CaF2 (Fm-3m), Be on Ca's site
functional: DD-RSH-CAM
remark: this charge state isn't settled
distance from the Be atom to its nearest neighbour, F (charge -2): 1.52 Å
displacement of the Be atom from the lattice site (charge -2): 1.29 Å
distance from the Be atom to its nearest neighbour, F (charge -3): 1.60 Å
displacement of the Be atom from the lattice site (charge -3): 1.37 Å
distance from the Be atom to its nearest neighbour, F (charge -4): 1.53 Å
displacement of the Be atom from the lattice site (charge -4): 1.38 Å